Simulation summary

We ran HISS on a hafnium vacancy in baddeleyite-type HfO2 (spin magnetic moments of 1 and 0 μB in charge states +1 and 0, respectively) (remark: the same atoms are lower as another defect; such values missed their lab check) and found that its vertical emission energy for radiative electron capture at charge state +1 is 3.73 eV.